First-principles data

| Crystal | System | Method | Remark | Electrons lost per unit area by the N (Bader analysis, negative if gained) [e/nm²] |
|---|---|---|---|---|
| the C11b WSi2(110) / 7.1 N atoms per nm² / C11b WSi2(110) junction | listed from the bottom up, close-packed rows parallel | r2SCAN | an idealized interface; a lower structure may exist | -15.8 |
| fcc Ir(111) junction with an N areal density of 3.5 × 10¹⁸ m⁻² between the two Ir leads | lower layer first, close-packed directions parallel, aligned electrodes | r2SCAN | an idealized interface | -3.2 |
| MnP-type NiSi(010) with 12.3 N/nm² at its interface with another MnP-type NiSi(010) | layers listed bottom to top, close-packed directions aligned | r2SCAN | an idealized interface; a lower structure may exist | -27.8 |